Calculated properties

Within DFT-PBEsol, trigonal BaLaCu2Bi2 in P-3m1, trigonal is found to have a C33 of 68.52 GPa, a C44 of 33.15 GPa, a Hill-averaged Poisson ratio of 0.266, a speed of sound (longitudinal, polycrystalline) of 3.405 km s⁻¹, a polycrystalline shear wave velocity of 1.922 km s⁻¹ and a θD from the mean sound velocity of 211.2 K.
Within DFT-PBEsol, tetragonal IrSi2 in I4/mcm, tetragonal is found to have a C33 of 437.9 GPa, a C44 of 49.86 GPa, a Hill-averaged Poisson ratio of 0.330, a speed of sound (longitudinal, polycrystalline) of 5.802 km s⁻¹, a polycrystalline shear wave velocity of 2.925 km s⁻¹ and a θD from the mean sound velocity of 403.5 K.
Within DFT-PBEsol, rhombohedral BaIr2Cd in R-3m, rhombohedral is found to have a C33 of 116.5 GPa, a C44 of 8.34 GPa and a Hill-averaged Poisson ratio of 0.338.
Within DFT-PBEsol, SrMgBiH in P4/nmm is found to have a C33 of 46.49 GPa, a C44 of 30.94 GPa, a Hill-averaged Poisson ratio of 0.210, a speed of sound (longitudinal, polycrystalline) of 3.513 km s⁻¹, a polycrystalline shear wave velocity of 2.127 km s⁻¹ and a θD from the mean sound velocity of 245.3 K.
rhombohedral Ca2Rh3Cd in R-3m, rhombohedral was studied in DFT-HSE06, where its C33 equals 188.6 GPa, its C44 equals 37.08 GPa, its Hill-averaged Poisson ratio equals 0.323, its speed of sound (longitudinal, polycrystalline) equals 4.704 km s⁻¹, its polycrystalline shear wave velocity equals 2.405 km s⁻¹ and its θD from the mean sound velocity equals 300.7 K.
Within DFT-HSE06, tetragonal SrMgPdGe2 in I-4m2, tetragonal is found to have a C33 of 142.3 GPa, a C44 of 51.59 GPa, a Hill-averaged Poisson ratio of 0.236, a speed of sound (longitudinal, polycrystalline) of 4.740 km s⁻¹, a polycrystalline shear wave velocity of 2.785 km s⁻¹ and a θD from the mean sound velocity of 334.1 K.
Sr2NbO4 in I4/mmm was studied in DFT-PBEsol, where its C33 equals 246.0 GPa, its C44 equals 56.03 GPa, its Hill-averaged Poisson ratio equals 0.296, its speed of sound (longitudinal, polycrystalline) equals 6.472 km s⁻¹, its polycrystalline shear wave velocity equals 3.485 km s⁻¹ and its θD from the mean sound velocity equals 476.9 K.
Within DFT-PBEsol, NaZnAsO4 in I-4 is found to have a C33 of 52.15 GPa, a C44 of 19.88 GPa, a Hill-averaged Poisson ratio of 0.353, a speed of sound (longitudinal, polycrystalline) of 4.456 km s⁻¹, a polycrystalline shear wave velocity of 2.122 km s⁻¹ and a θD from the mean sound velocity of 287.8 K.
BaPt3B2 in P6/mmm was studied in DFT-PBEsol, where its C33 equals 285.7 GPa, its C44 equals 85.08 GPa, its Drude plasma energy ħω_p averaged over directions equals 4.880 eV, its ωp (basal plane) equals 3.697 eV, its Drude plasma energy ħω_p along the c axis equals 6.640 eV and its orientation-averaged ρλ product equals 14.83 10⁻¹⁶ Ω m².
rhombohedral Lu2YAlO6 in R-3, rhombohedral was studied in DFT-r2SCAN, where its C33 equals 202.6 GPa, its C44 equals 52.50 GPa, its Hill-averaged Poisson ratio equals 0.269, its speed of sound (longitudinal, polycrystalline) equals 5.648 km s⁻¹, its polycrystalline shear wave velocity equals 3.173 km s⁻¹ and its θD from the mean sound velocity equals 455.2 K.
Within SOGGA11, tetragonal RhPdAs in P4/nmm, tetragonal is found to have a C33 of 275.9 GPa, a C44 of 28.27 GPa, a Hill-averaged Poisson ratio of 0.360, a speed of sound (longitudinal, polycrystalline) of 4.606 km s⁻¹, a polycrystalline shear wave velocity of 2.152 km s⁻¹ and a θD from the mean sound velocity of 286.9 K.
trigonal BaScMg2In2 in P-3m1, trigonal was studied in DFT-PBEsol, where its C33 equals 61.07 GPa, its C44 equals 23.70 GPa, its Drude plasma energy ħω_p averaged over directions equals 3.349 eV, its ωp (basal plane) equals 3.757 eV, its Drude plasma energy ħω_p along the c axis equals 2.328 eV and its orientation-averaged ρλ product equals 18.84 10⁻¹⁶ Ω m².
Within DFT-PBEsol, Ge3Si2C in I-4m2 is found to have a C33 of 171.3 GPa, a C44 of 77.53 GPa, a Hill-averaged Poisson ratio of 0.231, a HV (empirical estimate) of 9.692 GPa, a speed of sound (longitudinal, polycrystalline) of 6.443 km s⁻¹ and a polycrystalline shear wave velocity of 3.809 km s⁻¹.
Within DFT-PBEsol, tetragonal Ni6Zn2N in P4/mmm, tetragonal is found to have a C33 of 249.5 GPa, a C44 of 97.53 GPa, a Hill-averaged Poisson ratio of 0.325, a speed of sound (longitudinal, polycrystalline) of 6.010 km s⁻¹, a polycrystalline shear wave velocity of 3.061 km s⁻¹ and a θD from the mean sound velocity of 466.1 K.
Within DFT-PBEsol, trigonal Hf3ScP4 in P3m1, trigonal is found to have a C33 of 251.5 GPa, a C44 of 127.4 GPa, a Hill-averaged Poisson ratio of 0.239, a speed of sound (longitudinal, polycrystalline) of 5.582 km s⁻¹, a polycrystalline shear wave velocity of 3.269 km s⁻¹ and a θD from the mean sound velocity of 414.1 K.
rhombohedral Zr2Ti2C3 in R-3m, rhombohedral was studied in DFT-PBEsol, where its C33 equals 226.9 GPa, its C44 equals 38.34 GPa, its Hill-averaged Poisson ratio equals 0.310, its speed of sound (longitudinal, polycrystalline) equals 6.797 km s⁻¹, its polycrystalline shear wave velocity equals 3.569 km s⁻¹ and its θD from the mean sound velocity equals 505.8 K.
Within DFT-PBEsol, ZrTa5Pt2 in P-4m2 is found to have a C33 of 428.5 GPa, a C44 of 76.44 GPa, a Hill-averaged Poisson ratio of 0.299, a speed of sound (longitudinal, polycrystalline) of 4.699 km s⁻¹, a polycrystalline shear wave velocity of 2.516 km s⁻¹ and a θD from the mean sound velocity of 323.5 K.
Within DFT-PBEsol, rhombohedral Rb2InBiCl6 in R3, rhombohedral is found to have a C33 of 15.48 GPa, a C44 of 8.04 GPa, a Hill-averaged Poisson ratio of 0.362, a speed of sound (longitudinal, polycrystalline) of 2.603 km s⁻¹, a polycrystalline shear wave velocity of 1.209 km s⁻¹ and a θD from the mean sound velocity of 124.8 K.
TaSbO5 in P4/nmm was studied in DFT-PBEsol, where its C33 equals 257.7 GPa, its C44 equals 41.16 GPa, its Hill-averaged Poisson ratio equals 0.341, its speed of sound (longitudinal, polycrystalline) equals 5.447 km s⁻¹, its polycrystalline shear wave velocity equals 2.674 km s⁻¹ and its θD from the mean sound velocity equals 371.2 K.
trigonal Sc6Sn2O in P-3m1, trigonal was studied in DFT-PBEsol, where its C33 equals 161.1 GPa, its C44 equals 55.35 GPa, its Hill-averaged Poisson ratio equals 0.247, its speed of sound (longitudinal, polycrystalline) equals 5.627 km s⁻¹, its polycrystalline shear wave velocity equals 3.260 km s⁻¹ and its θD from the mean sound velocity equals 402.2 K.
V3Cu4 in P6/mmm was studied in DFT-PBEsol, where its C33 equals 313.5 GPa, its C44 equals 14.74 GPa and its Hill-averaged Poisson ratio equals 0.391.
rhombohedral Pt4Pd in R-3m, rhombohedral was studied in DFT-PBEsol, where its C33 equals 381.5 GPa, its C44 equals 52.95 GPa, its Hill-averaged Poisson ratio equals 0.384, its speed of sound (longitudinal, polycrystalline) equals 4.290 km s⁻¹, its polycrystalline shear wave velocity equals 1.862 km s⁻¹ and its θD from the mean sound velocity equals 254.4 K.
Within DFT (LDA), Cs2SnH6 in P-3m1 is found to have a C33 of 28.03 GPa, a C44 of 14.59 GPa, a Hill-averaged Poisson ratio of 0.252, a speed of sound (longitudinal, polycrystalline) of 2.990 km s⁻¹, a polycrystalline shear wave velocity of 1.722 km s⁻¹ and a θD from the mean sound velocity of 225.6 K.
hexagonal LuCuSi in P6_3mc, hexagonal was studied in DFT-PBEsol, where its C33 equals 125.8 GPa, its C44 equals 92.93 GPa, its Hill-averaged Poisson ratio equals 0.228, its speed of sound (longitudinal, polycrystalline) equals 4.856 km s⁻¹, its polycrystalline shear wave velocity equals 2.882 km s⁻¹ and its θD from the mean sound velocity equals 372.2 K.